| Compound | Symmetry | System | Functional | Remark | Mean nearest-neighbour distance [Å] | Separation of the film's two opposite outermost atomic planes [Å] | Shortest interatomic distance d_min [Å] |
|---|---|---|---|---|---|---|---|
| tetragonal CeC2 | I4/mmm | (110) surface, 10.5 Å film | r2SCAN | - | 1.704 | 8.070 | 1.291 |
| (010)-oriented In2AlP3 surface | No. 8 | d_slab = 18.3 Å | HSE06 | - | 2.426 | 16.87 | 2.334 |
| trivanadium tetrasulfide (V3S4) | No. 12 | (110) face, d_slab = 15.3 Å | PBEsol | not the ground state | 2.283 | 14.67 | 2.201 |
| (11-20)-oriented Hf2NbMoC4 surface | No. 160 | d_slab = 4.8 Å | r2SCAN | - | 2.115 | 3.322 | 1.949 |
| HfCrSi | Pnma | (100) surface, 13.3 Å film | r2SCAN | doubtful | 2.497 | 12.52 | 2.402 |
| LaNbO4 | I41/a | (101) surface, 4.9 Å film | HSE06 | - | 1.907 | 4.446 | 1.808 |
| scheelite-type barium molybdate(VI) | No. 88 | (001) face, d_slab = 12.6 Å | HSE06 | - | 1.921 | 11.38 | 1.739 |
| C3A (Ca3Al2O6) | No. 139 | (101) face, d_slab = 10.8 Å | HSE06 | - | 1.951 | 10.50 | 1.745 |